First-principles data

formula; space group; method; remark; energy of formation [eV/atom]
monoclinic Cd2Zr2P3Cl3; C2/m, monoclinic; LDA; doubtful: it includes the strain energy of another functional's geometry; -0.8